Computed values

crystal & case & method & remark & result \\
\hline
silicon-I & substitutional nickel (NiSi), μ$_{tot}$(q = 0) = 0 μB, μ$_{tot}$(q = -1) = 1 μB & r2SCAN & the spin is unsure; such values missed their lab check & relaxation energy (charge 0, from the geometry of charge -1) 0.11 eV; Huang Rhys factor (charge 0, from the geometry of charge -1) 6.3; effective phonon energy (charge 0, along the 0/-1 configuration coordinate) 17 meV; relaxation energy (charge -1, from the geometry of charge 0) 0.12 eV; Huang Rhys factor (charge -1, from the geometry of charge 0) 8.5; effective phonon energy (charge -1, along the 0/-1 configuration coordinate) 14 meV \\
gaseous CrOCl & name: chlorooxochromium & ωB97M-V without VV10//ωB97X-D3(BJ) & not checked against measurements & mean static electronic polarizability 7.57 Å³ \\
a-InGaZnO$_{4}$ (cooling rate 270 K/ps) & Ga atom (bonded to 4 O at 1.87 to 1.93 Å), pristine structure from quench run 8 & r2SCAN & such values missed their lab check; a learned potential made the glass & quadrupole coupling C_Q of ⁷¹Ga -23.8 MHz; field-gradient asymmetry η 0.38 \\
o-Hf$_{0.5}$Zr$_{0.5}$O$_{2}$ layer with TiN(111) contacts on both sides and a surplus of 5.6 O atoms per nm² & Hf atom (bonded to 7 O at 2.02 to 2.37 Å; 5.4 Å into the orthorhombic Hf0.5Zr0.5O2 from the electrode's outer plane that the polarization points away from) in a stack & r2SCAN & one small model of the interface; the oxide has a head-to-head domain wall & Bader charge of Hf (ground state) 2.73 e \\
gaseous Ta(NH2) & name: amidotantalum & ωB97M-V//ωB97X-D3(BJ) & not checked against measurements & vertical electron affinity 0.11 eV; adiabatic electron affinity 0.16 eV; anion vertical detachment energy 0.23 eV \\
perovskite-type SrTiO$_{3}$ & (001) film, -0.5% epitaxial strain, I4cm structure & HSE06 on r2SCAN+rVV10 geometries & not checked against measurements & calculated band gap 3.51 eV \\
gas-phase dissociative ionization e⁻ + SiMe3(nPr) → SiMe2(nPr)⁺ + CH3 + 2 e⁻ & - & r2SCAN-D4//ωB97X-D3(BJ) & not checked against measurements & thermochemical threshold energy at 0 K 9.73 eV \\
amorphous In-Ga oxide (In:Ga = 3:1) & O atom (bonded to 2 In and 1 Ga at 1.85 to 2.17 Å), defect-free, quenched sample 2 & r2SCAN & such values missed their lab check; a learned potential made the glass & quadrupole coupling C_Q of ¹⁷O 5.65 MHz; field-gradient asymmetry η 0.21 \\